Computed values

1. O at the Σ13 (510)[001] symmetric tilt grain boundary in bcc Mo, 1.32 solute atoms per nm²: r2SCAN meta-GGA (remark: this method missed its lab check) impurity segregation energy at its preferred segregation site, relative to its preferred site in bulk molybdenum (negative if bound) -2.62 eV